[r2SCAN] Y(OH)2F in P21/m: number of electrons in occupied 2p states per F atom = 5.6, occupied F 2p band center relative to the valence band maximum = -3.02 eV
[r2SCAN] RbNaOsF6 in P312: number of electrons in occupied 4p states per Rb atom = 6.0, occupied Rb 4p band center relative to the valence band maximum = -10.45 eV, number of electrons in occupied 5d states per Os atom = 5.4, occupied Os 5d band center relative to the valence band maximum = -4.03 eV, number of electrons in occupied 2p states per F atom = 5.6, occupied F 2p band center relative to the valence band maximum = -5.67 eV
[r2SCAN] Rb4CoH6 in Im-3m: number of electrons in occupied 4p states per Rb atom = 6.0, Rb 4p-band center vs. E_F (occupied states) = -13.30 eV, number of electrons in occupied 3d states per Co atom = 7.9, Co 3d-band center vs. E_F (occupied states) = -2.10 eV, number of electrons in occupied 1s states per H atom = 1.4, H 1s-band center vs. E_F (occupied states) = -3.90 eV
[r2SCAN] BaMgGa4 in P6/mmm: number of electrons in occupied 5p states per Ba atom = 5.9, Ba 5p-band center vs. E_F (occupied states) = -13.73 eV, number of electrons in occupied 4s states per Ga atom = 1.2, Ga 4s-band center vs. E_F (occupied states) = -6.18 eV, number of electrons in occupied 4p states per Ga atom = 2.5, Ga 4p-band center vs. E_F (occupied states) = -3.09 eV
[r2SCAN] La2ScZn3Ga4 in P-4m2: number of electrons in occupied 3d states per Zn atom = 9.9, Zn 3d-band center vs. E_F (occupied states) = -7.41 eV, number of electrons in occupied 4s states per Ga atom = 1.3, Ga 4s-band center vs. E_F (occupied states) = -6.20 eV, number of electrons in occupied 4p states per Ga atom = 2.7, Ga 4p-band center vs. E_F (occupied states) = -2.20 eV
[r2SCAN] CaCu3Al2 in Cmmm: number of electrons in occupied 3d states per Cu atom = 9.8, Cu 3d-band center vs. E_F (occupied states) = -3.33 eV, number of electrons in occupied 3p states per Al atom = 2.9, Al 3p-band center vs. E_F (occupied states) = -3.06 eV
[r2SCAN] Sr3Fe2N4 in Pnna: number of electrons in occupied 3d states per Fe atom = 6.1, occupied Fe 3d band center relative to the valence band maximum = -3.70 eV, number of electrons in occupied 2p states per N atom = 4.6, occupied N 2p band center relative to the valence band maximum = -2.96 eV
[r2SCAN] ScRhGe in P4/nmm: number of electrons in occupied 4p states per Ge atom = 3.1, Ge 4p-band center vs. E_F (occupied states) = -3.24 eV
[r2SCAN] TiVSb in I4/mmm: number of electrons in occupied 5p states per Sb atom = 3.8, Sb 5p-band center vs. E_F (occupied states) = -3.91 eV
[r2SCAN] Eu3InO6 in Cmc21: number of electrons in occupied 5d states per Eu atom = 1.2, occupied Eu 5d band center relative to the valence band maximum = -2.89 eV, number of electrons in occupied 4f states per Eu atom = 6.2, occupied Eu 4f band center relative to the valence band maximum = -1.06 eV, number of electrons in occupied 5s states per In atom = 0.6, occupied In 5s band center relative to the valence band maximum = -5.24 eV
[r2SCAN] Sc2WRu5B2 in P4/mbm: number of electrons in occupied 3d states per Sc atom = 1.8, Sc 3d-band center vs. E_F (occupied states) = -2.16 eV, number of electrons in occupied 5d states per W atom = 4.7, W 5d-band center vs. E_F (occupied states) = -3.31 eV, number of electrons in occupied 4d states per Ru atom = 7.3, Ru 4d-band center vs. E_F (occupied states) = -2.61 eV
[r2SCAN+U] In3MoO7 in P21: number of electrons in occupied 5s states per In atom = 0.6, occupied In 5s band center relative to the valence band maximum = -5.54 eV, number of electrons in occupied 5p states per In atom = 0.7, occupied In 5p band center relative to the valence band maximum = -3.97 eV, number of electrons in occupied 4d states per Mo atom = 3.4, occupied Mo 4d band center relative to the valence band maximum = -4.49 eV
[r2SCAN] KBe2B3O7 in C2/c: number of electrons in occupied 3p states per K atom = 6.0, occupied K 3p band center relative to the valence band maximum = -10.44 eV, number of electrons in occupied 2p states per B atom = 1.1, occupied B 2p band center relative to the valence band maximum = -4.56 eV, number of electrons in occupied 2p states per O atom = 5.0, occupied O 2p band center relative to the valence band maximum = -2.80 eV
[r2SCAN] La4NSeS2 in P2/m: number of electrons in occupied 5d states per La atom = 1.8, La 5d-band center vs. E_F (occupied states) = -2.89 eV, number of electrons in occupied 4f states per La atom = 0.2, La 4f-band center vs. E_F (occupied states) = -2.52 eV, number of electrons in occupied 2p states per N atom = 4.0, N 2p-band center vs. E_F (occupied states) = -2.78 eV
[r2SCAN] VW2MnB4 in Pmm2: number of electrons in occupied 2p states per B atom = 2.6, B 2p-band center vs. E_F (occupied states) = -5.49 eV
[r2SCAN+rVV10] C3H9B3Cl9N3Si3 in R3c: number of electrons in occupied 3p states per Si atom = 1.4, occupied Si 3p band center relative to the valence band maximum = -4.27 eV, number of electrons in occupied 2p states per B atom = 1.6, occupied B 2p band center relative to the valence band maximum = -3.52 eV, number of electrons in occupied 2p states per C atom = 3.6, occupied C 2p band center relative to the valence band maximum = -3.09 eV